HSE06 on r²SCAN+rVV10 geometries gives a freestanding Hf0.5Zr0.5O2 membrane with (110) faces and 6 cation layers, derived from the tetragonal P42/nmc polymorph (Miller indices referred to a 3.6 × 3.6 × 5.2 Å cell, alternating Hf and Zr planes, clean surface) (remark: this method missed its lab check; it may have no barrier to the lower form; only metastable; the k-mesh can miss a band edge) an ionisation potential from the bulk valence band maximum averaged over the two faces of 8.89 eV.

r²SCAN+rVV10 predicts that an unsupported 6-cation-layer (001) slab cleaved from ferroelectric o-HfO2 (Pca21) (polar c axis, 2 NH3 adsorbed on each surface per 26 Å² cell, surfaces labeled by the as-cut polarization) (remark: not checked against measurements; the film left that phase as it relaxed, and what it became depends on the search; sensitive to the arrangement of H; the k-mesh can miss a band edge) has an IP of the P+ surface of 4.34 eV and an ionization potential of the negatively polarized surface of 4.33 eV.

one-shot HSE06 on r²SCAN+rVV10 orbitals and geometries gives an unsupported 6-cation-layer (100) slab cleaved from ferroelectric o-ZrO2 (Pca21) (polar axis: c, adsorbates: none) (remark: not checked against measurements; the k-mesh can miss a band edge) an average ionization potential of the two surfaces of 8.34 eV, a mean electron affinity of the two faces of 3.12 eV and a computed VBM–CBM gap (counting any surface states) of 5.22 eV.

HSE06 on r²SCAN+rVV10 geometries predicts that a substrate-free ultrathin film of anatase-type TiO2 (parent space group I41/amd, (001) orientation, 6 cation layers) (εxx = εyy = -2%, clean slab) (remark: not checked against measurements; the k-mesh can miss a band edge) has an average ionization potential of the two surfaces of 7.70 eV, a mean electron affinity of the two faces of 4.14 eV and a computed VBM–CBM gap (counting any surface states) of 3.55 eV.